First-principles data

We ran ωB97M-V//r²SCAN+rVV10 on the etch step (*Si)2SiCl2 + HCl(g) → (*Si)SiCl3 + *SiH (HCl breaking the Si-Si back bond; once the site has reacted with 1 HCl) on dimer-reconstructed Si(100)-(2×1) surface with each dimer atom capped by one Cl (A = 1.18 nm² per surface cell) (remark: r2SCAN+rVV10 missed its lab check on barriers; includes the strain of a crowded layer) and found that its energy barrier from the adsorbed state is 1.90 eV, its TS energy relative to separated reactants is 1.72 eV, its barrier height for the reverse reaction is 2.52 eV and its effective barrier, defined as the largest rise from any state to a later state is 1.90 eV. When gaseous AlCl3(thf) (name: trichloro(tetrahydrofuran)aluminium) is calculated with PBE0-D3(BJ)//ωB97X-D3(BJ) (remark: not checked against measurements), the vertical IP is 10.24 eV and the first adiabatic ionization energy is 9.73 eV. We ran DFT-PBEsol on m-phase HfO2 (P21/c) with a tin content of 6.25% of all cations (epitaxial constraint: polar phase (111), biaxial strain +2%, orientation of lowest energy for this phase, 1 SQS, Hf30Sn2O64) (remark: not checked against measurements) and found that its minimum pseudocubic lattice parameter is 4.932 Å, its second-longest pseudocubic lattice parameter is 5.101 Å and its longest pseudocubic lattice parameter is 5.298 Å. We ran r²SCAN+rVV10 on an inhibitor layer of (dimethylamino)trimethylsilane (bound by SiMe3(NMe2) → SiC5H14N* + ½ H2) on bare copper(111) (slab cell with a surface area of 1.48 nm²) (remark: this method missed its lab check on layers' densities and losses; this layer may not form) and found that its reaction energy per added molecule from 0 to 0.7 per nm² is -0.10 eV, its reaction energy per added molecule from 0.7 to 1.3 per nm² is -0.02 eV and its reaction energy per added molecule from 1.3 to 2 per nm² is 0.01 eV. We ran r²SCAN+rVV10//rev-vdW-DF2 on SiClI2* → SiI2* + Cl* on Si-terminated TiSi(210) (b < c < a) (remark: not checked against measurements; a bond is so stretched that an adsorbate may be little more than its pieces) and found that its reaction energy for separately adsorbed reactants and products is -0.17 eV. When tetragonal P42/nmc ZrO2 with Sc substituting 12.5% of the cation sites and charge-compensating vacancies on 3.12% of the O sites (fully relaxed, single Zr28Sc4O62 SQS) is calculated with r²SCAN+rVV10 (remark: this method missed its lab check), the average low-frequency dielectric constant at constant strain is 38.4, the smallest principal value of εr^S (static) is 21.1, the middle principal static relative permittivity at fixed strain is 44.7 and the ε_max^S (static, largest principal value) is 49.5. When an isolated neutral I–Au atom pair (classical trajectories on the repulsive branch of the lowest potential curve found, Au impinging on stationary I, laboratory impact energy) is calculated with scalar-relativistic r²SCAN (remark: not checked against measurements), the nuclear stopping cross section at 255 eV is 702 eV Å², the nuclear stopping cross section at 766 eV is 1420 eV Å², the nuclear stopping cross section at 2552 eV is 2770 eV Å² and the nuclear stopping cross section at 7656 eV is 4650 eV Å². When O interstitial in amorphous In-Ga-Zn-O (In:Ga:Zn = 1:4:1) (site forming a peroxide O–O dimer in charge state 0, first O bound to In (2.19 Å) and In (2.19 Å), second to Ga (1.87 Å) and In (2.27 Å)) is calculated with hybrid DFT (HSE06) (remark: a learned potential made the glass; not checked against measurements, and a related check on crystals missed; a single hole may be bound too weakly; one site in one model; includes a lasting rearrangement of the glass; a lower form of another sort isn't counted), the effective electron–electron correlation energy U is -0.83 eV. When an O atom (of a hydroxyl; neighbours Ga at 1.89 Å (which has 4 O), Zn at 2.03 Å (4 O); H at 0.984 Å; 0.98 Å from the defect) at interstitial H (charge +1; as a hydroxyl; nearest metals Ga at 2.3 Å, Ga at 2.4 Å, Zn at 2.6 Å, Zn at 2.6 Å and Ga at 2.9 Å) in amorphous InGaZnO4 (1 eV broadening, energy scale calibrated to ZnO's measured peak) is calculated with r²SCAN with a full core hole (remark: such values missed their lab check; a learned potential made the glass), the rising-edge energy at 0.25 Mb in the O K-edge absorption spectrum is 533.76 eV, the O K-edge absorption centroid position in the 528–548 eV window is 539.48 eV, the E_peak (O K-edge XAS, peak 1 of 2) is 536.8 eV and the E_peak (O K-edge XAS, 2nd of 2 peaks) is 538.5 eV. When gaseous Ga2(C2H7N2)2H4 in the saturated vapor over solid Ga2(C2H7N2)2H4 (C2H7N2 has SMILES CN(C)[NH-]) (molecular crystal, space group Cc, 2 formula units per primitive cell) is calculated with r²SCAN-D4//rev-vdW-DF2 (remark: the same calculation in rev-vdW-DF2 missed its lab check on differences between like compounds; melting and decomposition are ignored; this method overstates metal-organics' vapor pressures, on average over tenfold), the amount fraction at the temperature at which the equilibrium vapour pressure is 1 Torr is 1. When the gas-phase reaction GeCl3(NHEt) → GeHCl3 + HN=CHMe is calculated with transition-state theory on CCSD(T)//PBE0-D3(BJ) (remark: not checked against measurements), the log10 of the high-pressure-limit unimolecular rate constant k∞ in s⁻¹ at 200 °C is -19.5, the log10 of the high-pressure-limit unimolecular rate constant k∞ in s⁻¹ at 300 °C is -13.8 and the log10 of the high-pressure-limit unimolecular rate constant k∞ in s⁻¹ at 400 °C is -9.8. When the reaction N-H* + Hf(MeCp)2Me(OMe) → N-Hf(MeCp)2(OMe)* + CH4 (Hf(MeCp)2Me(OMe) = methoxo(methyl)bis(methylcyclopentadienyl)hafnium) at a full inhibitor layer of acetylacetone (enol) (bound by Hacac + NH2* → C5H7O2* + NH3; 3.4 per nm²), less one molecule per cell, on amorphous Si3N4 with surface densities of 4.3 NH2 and 4.3 NH per nm² (slab cell with a surface area of 1.16 nm²) is calculated with r²SCAN+rVV10 (remark: an unconfirmed saddle; one patch of a glass that a learned potential made; the slab has a lower form), the reacting H-C distance at the transition state is 1.26 Å, the reacting Hf-N distance at the transition state is 3.48 Å, the reacting N-H distance at the transition state is 1.54 Å and the reacting Hf-C distance at the transition state is 2.51 Å. We ran PBE0-D3(BJ)/SMD//B3LYP-D4 on aqueous-phase scission of the indium–phosphorus bond in In(OH)2(H2O)-PH2 (a molecular model for InP) by HCl (route starting with metal binding of the new group, in 1 M pre-associated etchant with 3 extra explicit solvent waters) (remark: this method missed its lab check; includes the metal's uptake of water; the metal may hold too few waters) and found that its Gibbs free energy of association of the separated reactants into the reactant complex at 25 °C is -50.5 kJ mol⁻¹, its Gibbs free energy of the first transition state (In-Cl bond formation) relative to the separated reactants at 25 °C is -36.5 kJ mol⁻¹, its free energy of intermediate 1 (bond not yet cleaved, new ligand other than water bound to the metal) at 25 °C with respect to the separated reactants is -79.1 kJ mol⁻¹, its ΔG of TS2 vs. separated reactants (H transfer, 25 °C) is 3.7 kJ mol⁻¹, its Gibbs free energy change at 25 °C from the separated reactants to the second intermediate, with the bond intact and a new non-water ligand on the metal center is -28.3 kJ mol⁻¹ and its Gibbs free energy change from the isolated reactants to transition state 3 (indium–phosphorus bond scission) at 25 °C is -22.2 kJ mol⁻¹. We ran ωB97M-V//r²SCAN+rVV10 on the etch step *Al + *OH + HF(g) → *Al-F + H2O(g) (HF turning OH into H2O; once the site has reacted with 1 HF) on bare (0001) surface of α-Al2O3 (A = 1.37 nm² per surface cell) (remark: not checked against measurements) and found that its adsorption energy before reaction (negative if bound) is -0.67 eV and its ΔE_rxn (separated reactants → separated products, most favourable site found) is -0.15 eV. When an O atom (bonded to 2 In and 1 Ga at 1.84 to 2.23 Å) in a-In–Ga–Zn–O with cation ratio In:Ga:Zn = 3:1:1 (defect-free, melt-quenched sample 3) is calculated with r²SCAN with semicore states (remark: such values missed their lab check; a learned potential made the glass), the ¹⁷O NMR quadrupolar coupling parameter C_Q is 5.98 MHz. We ran B2GP-PLYP-D3(BJ)//ωB97X-D3(BJ) on the gas-phase dissociative ionization e⁻ + HfMe(NMe2) → Hf(NMe2)⁺ + CH3 + 2 e⁻ (remark: not checked against measurements; the spin-orbit correction may lower a closed shell slightly too much) and found that its thermodynamic energy threshold E_thr at 0 K is 8.82 eV.